Lu2MgTiO6 (space group C2/m, #12) was studied in r2SCAN meta-GGA, where its net magnetic moment equals 0.00 μB/atom.
Within r2SCAN+rVV10, CsSnI3 (space group Cmcm) (no spin) is found to have a formation energy of -1.06 eV/atom.
Within r2SCAN+rVV10, NaTi2VO6 (space group P21/m) is found to have a formation energy of -2.98 eV/atom.
low quartz (SiO2) was studied in r2SCAN meta-GGA, where its density equals 2.63 g/cm³, its energy above competing phases equals -390 meV/atom and its cohesive energy equals 6.47 eV/atom. Experiment gives it a density of 2.65 g/cm³ (β-quartz (low-temperature, trigonal), 298 K) and a cohesive energy of 1851 kJ/mol (quartz, 0 K).
Within DFT (PBE), LuNi4B (space group P6/mmm, #191) is found to have a net magnetic moment of 0.00 μB/atom.
Within r2SCAN meta-GGA, Y3Co13B2 (space group P6/mmm, #191) is found to have a density of 7.60 g/cm³, an energy above competing phases of 46 meV/atom, a cohesive energy of 4.95 eV/atom and a states at Fermi level of 0.91 per eV per atom.
KCaCl3 (space group Cmcm) was studied in r2SCAN meta-GGA, where its net magnetic moment equals 0.00 μB/atom.
Within r2SCAN meta-GGA, PdPtAs (space group P-62m, #189) is found to have a net magnetic moment of 0.00 μB/atom.
scheelite-type NaCeMo2O8 (space group I-4, #82) was studied in r2SCAN meta-GGA, where its net magnetic moment equals 0.08 μB/atom.
SrNiSi2O6 (space group I4, #79) was studied in r2SCAN+U, where its net magnetic moment equals 0.00 μB/atom.
BaSrMn2As4 (space group Amm2, #38) was studied in r2SCAN meta-GGA, where its net magnetic moment equals 0.00 μB/atom.
FeTaCl7 (space group P42/mmc, #131) was studied in r2SCAN+rVV10, where its volume equals 26.1 Å³/atom.
NaLaS4 (space group C2, #5) was studied in r2SCAN meta-GGA, where its net magnetic moment equals 0.00 μB/atom.
YCrS3 (space group Pnma, #62) was studied in r2SCAN meta-GGA, where its volume equals 19.1 Å³/atom.
wurtzite-kesterite Ag2ZnSiS4 was studied in DFT (PBE), where its net magnetic moment equals 0.00 μB/atom.
eskolaite (Cr2O3) was studied in r2SCAN meta-GGA, where its largest atomic moment equals 2.35 μB, its magnetisation equals 0.00 T and its lead of parallel spins over the best other order equals -72 meV per magnetic atom. Measurements on it find an ordered moment of 2.8 μB (corundum, for Cr, neutron diffraction).